DFT results

Within DFT-r2SCAN, a PtFe3(0001) slab (R-3m) (5.2 Å thin film) is found to have a net magnetic moment of 2.3 μB/atom.

Within MACE-MPA-0+D3(BJ) (machine-learned potential), Hf3ZrCl8 (Cm) (remark: doubtful: it relaxed to a cell whose proportions differ from the given one's by over 8%) is found to have a volume of 23 Å³/atom.

Within DFT-PBEsol, PdPt4Ti5 (P4/mmm) is found to have a bulk modulus of 209 GPa.

a PdPt5(1 1 0) slab (P4/mmm) (5.9 Å thin film) was studied in DFT-PBEsol, where its work function equals 5.7 eV.

A neutral He interstitial in Cs3NaMo2O8 (P-3m1) (28-atom cell, from the pure elements) was studied in DFT-HSE06, where its formation energy equals 0.4 eV.

A neutral nitrogen vacancy (next to 1 In, 4 Sc and 1 Y) in InSc2YN4 (C2/m) (32-atom supercell, referenced to the pure elements) was studied in DFT-HSE06 (remark: doubtful: it includes the strain energy of another functional's geometry), where its formation energy equals 3.2 eV.

Within HSE06@PBE, molybdenum replacing tungsten in barium tungstate (C2/c) (substitution level 1/4) is found to have a theoretical widest gap near the Fermi level of 6.035 eV and a theoretical gap between filled and empty levels of 6.035 eV.

Within DFT (LDA), a Ni3ZrGe2(10-10) slab (P6_3/mmc) (3.4 Å thin film) (remark: doubtful: it includes the strain energy of another functional's geometry) is found to have a surface energy of 2.2 J/m2.

W substituting for Ta in Ba3Ta2O8 (R-3m) (1 in 4) was studied in HSE12, where its theoretical widest gap near the Fermi level equals 5.557 eV, its theoretical gap between filled and empty levels equals 0.000 eV, its net spin moment of the cell equals 1 μB and its largest spin moment on one atom equals 0.709 μB.

Within DFT-PBEsol, Sr substituting for Mg in wurtzite MgTe (P63mc) (1 in 24) is found to have a substitution energy of -0.9 eV.

Within DFT-HSE06, a (110)-cut slab of Ag3Pt2 (parent-cubic {210} orientation, with a thickness of about 9 Å) is found to have a work function of 4.7 eV.

The (110) surface of CuAsO4 (I41md) (9.0 Å film) was studied in TM (remark: doubtful: it includes the strain energy of another functional's geometry), where its surface energy equals 0.6 J/m2.

Within DFT (LDA), a neutral indium-on-silver antisite in InAgCa2 (Fm-3m) (32 atoms/cell) is found to have a density of states within about 0.4 eV of the Fermi level of 0.612 states/eV per atom.

Within r2SCAN+rVV10, cobalt replacing silver in silver aluminum sulfide (P3m1) (11.1% Co substitution) is found to have a net spin moment of the cell of 2 μB and a largest spin moment on one atom of 1.833 μB.

Selenium replacing tin in 2H-tin disulfide (substitution level 1/9) was studied in rVV10, where its substitution energy equals 2.0 eV.

Within DFT-r2SCAN, fluorine replacing oxygen (site 4 of 5) in ZrHfY4O10 (P-1) (substitution level 1/20) is found to have a theoretical widest gap near the Fermi level of 3.696 eV and a theoretical gap between filled and empty levels of 0.984 eV.